First-principles data

unsupported 8-cation-layer (101) slab cleaved from ferroelectric o-HfO2 (Pca21), polar axis along c, 3 H2O adsorbed on each surface per 36 Å² cell / one-shot HSE06 on r²SCAN+rVV10 orbitals and geometries (remark: the same calculation in r2SCAN+rVV10 missed its lab check; includes the effect of the field from its faces' net charge; it may have no barrier to the lower form; only metastable) / reaction energy per H2O taken up by the bare film (negative if exothermic) -1.285 eV